Simulation summary

monoclinic Hf5NbSi10As2 in P2_1/m was studied in r2SCAN, where its modulus of rigidity equals 98 GPa and its modulus of elasticity equals 239 GPa.
Within r2SCAN, rhombohedral Nb3Ni4P4S4 in R3m (remark: the magnetic order is undecided) is found to have a magnetic moment of 0.06 μB/atom.
Within HSEsol, tetragonal Ba12Zn12PdZrS28 in I4/m is found to have a theoretical minimum direct band gap of 1.18 eV, a bandgap calculated with spin–orbit coupling (SOC) of 1.14 eV, a mass per unit volume of 4.61 g/cm3 and an E_hull (compound itself excluded from the hull) of 33 meV per atom.
Within r²SCAN+rVV10, PrOs2 in Ama2 is found to have an E_f of -0.07 eV/atom.
rhombohedral Sc6UO12 in R-3 was studied in r2SCAN, where its mass per unit volume equals 5.14 g/cm3, its E_hull (compound itself excluded from the hull) equals 7 meV per atom and its crystal binding energy relative to isolated atoms equals 7.09 eV/atom.
cubic carborundum in Pa-3 was studied in r2SCAN, where its donor level depth E_C − E_D (hydrogenic model) equals 21.7 meV, its effective Bohr radius of a hydrogenic donor equals 22.9 Å and its total (electronic + ionic) dielectric constant ε_0 for screening of a point charge equals 14.5.
Within r2SCAN, Li3Ni2Ga3 in R-3m is found to have a magnetic moment of 0.00 μB/atom.
Sr2Ta2O7 in Cmcm was studied in r²SCAN+rVV10, where its mass per unit volume equals 7.07 g/cm3, its E_hull (compound itself excluded from the hull) equals -3 meV per atom and its crystal binding energy relative to isolated atoms equals 7.06 eV/atom.
monoclinic KRh2GeO6 in P2_1/m was studied in r2SCAN, where its cell volume per atom equals 14.6 A^3/atom.
rhombohedral LaNi4 in R-3m was studied in PBEsol, where its E_f equals -0.26 eV/atom.
The (010) surface plane of orthorhombic Ru3As2P in Pnma was studied in r2SCAN, where its H2O adsorption energy ΔE_ads in the molecular state from r2SCAN equals -0.46 eV.
Within r²SCAN+rVV10, Na3NbS4 in P-421c is found to have a cell volume per atom of 22.5 A^3/atom.
Within r2SCAN, monoclinic palladium diphosphide in C2/c is found to have an E_f of -0.50 eV/atom.
The (30-1) surface of Ti5Ga2 in P21/m was studied in PBEsol, where its surface energy σ equals 2.07 J/m².
MnTi3N4 in P4/mmm was studied in r2SCAN, where its largest local moment equals 3.44 Bohr magnetons, its magnetization equals 0.00 T, its abs(P(E_F)) equals 0.00 % and its magnetic energy difference ΔE = E_other − E_FM (lowest-energy other order) equals -117 meV per magnetic atom.
Within r2SCAN, the (10-10) surface plane of trigonal Mg32TeSe25S6 in P3m1 is found to have a surface energy σ of 0.51 J/m².